First-principles data

Er<sub>2</sub>YbS<sub>4</sub> [Pnma] by r2SCAN -> elastic constant (C44) 23.8 GPa, elastic constant (C55) 39.3 GPa, elastic constant (C66) 51.4 GPa
Ag3AuTe2 [No. 72] by r²SCAN+rVV10 -> field gradient Vzz (Te) 26.1 ×10²¹ V/m², field gradient's asymmetry (Te) 0.98